Calculated properties

P2Te in P21/m by r2SCAN+D3(BJ) => ρ_calc 4.396 g/cm3, mean nearest-neighbour distance 2.328 angstrom, a 5.239 angstrom, unit cell dimension b 3.588 angstrom, c-axis lattice parameter 7.952 angstrom, conventional unit-cell parameter β 106.7 degrees
Sr4SnPbO8 in C2/m by PBEsol => ρ_calc 6.206 g/cm3, mean nearest-neighbour distance 2.167 angstrom, a 12.36 angstrom, unit cell dimension b 5.811 angstrom, c-axis lattice parameter 5.995 angstrom, conventional unit-cell parameter β 90.20 degrees
Au2GeSe3 in Imm2 by r2SCAN-L (remark: doubtful: it includes the strain energy of another functional's geometry) => ΔH_f 0.0 eV/atom
In2PSb in I-42d by r2SCAN => calculated VBM–CBM gap 0.4 eV
HfGe3O8 in Cmmm by PET-OMAD-S (machine-learned potential) (remark: without LO-TO splitting) => highest phonon wavenumber at q = 0 (without LO–TO splitting) 819 cm-1
BaSrMg4 intermetallic in F-43m by r2SCAN => a 9.220 angstrom, ρ_calc 2.731 g/cm3, mean nearest-neighbour distance 3.446 angstrom
strontium magnesium selenide Sr5MgSe6 in C2/m by PBEsol => ΔH_f -1.9 eV/atom
barium calcium gold arsenide BaCaAuAs in F-43m by PET-OMAD-S (machine-learned potential) => ΔH_f -0.9 eV/atom
AlPd2 intermetallic in I4/mmm by HISS (remark: without LO-TO splitting) => highest phonon wavenumber at q = 0 (without LO–TO splitting) 310 cm-1
AgSnSeF in P4/nmm by N12 => ΔH_f -1.0 eV/atom
hafnium tantalum boride HfTaB4 in Pmmm by HSE06 => lowest Γ-point phonon frequency excluding acoustic modes (imaginary reported as negative) 154.4 cm-1
Al3NP2 in Imm2 by HSE06 => ΔH_f -0.8 eV/atom
BeCaSSe in P3m1 by r2SCAN => average volume per atom 23 Å³ per atom
indium gallium oxide InGaO3 in Cmc2_1, -0.75% uniaxial strain along [100] by MACE-MPA-0+D3(BJ) (machine-learned potential) (remark: without LO-TO splitting) => highest phonon wavenumber at q = 0 (without LO–TO splitting) 672 cm-1
Zn2Cd2SSe2Te in Amm2 by Stillinger-Weber (force field) => K_0 64 GPa
magnesium fluorotitanate in Fm-3m by r2SCAN => lowest Γ-point phonon frequency excluding acoustic modes (imaginary reported as negative) -33.18 cm-1, orientationally averaged electronic relative permittivity ε_r,∞ 2.138, long-wavelength refractive index n_∞ averaged over polarisation directions 1.462, birefringence Δn (n_e − n_o) 0.000
potassium thallium sulfide KTlS in P3m1 by HLE17 => electron band mass 0.38 m₀
In3Ga2AsSb4 in R3m by TPSS => density of states N(E) averaged over approximately E_F ± 0.2 eV 0.036 states/eV per atom
HfIrSn intermetallic in F-43m by r2SCAN => average volume per atom 21 Å³ per atom
KLiTlTaSe4 in I222 by PET-OMAD-S+D3(BJ) (machine-learned potential) => K_0 26 GPa
Ir2Ag5 in C2/m by r2SCAN+SOC => average volume per atom 17 Å³ per atom
Sr2Mn3As2O2 in I-4m2 by MACE-MPA-0 (machine-learned potential) => lowest Γ-point phonon frequency excluding acoustic modes (imaginary reported as negative) 80.17 cm-1
In2Ga2NAs3 in P3m1 by HSE06 => ΔH_f 0.0 eV/atom
tantalum silver fluoride Ta2AgF12 in P-1 by rVV10 (remark: without LO-TO splitting) => highest phonon wavenumber at q = 0 (without LO–TO splitting) 693 cm-1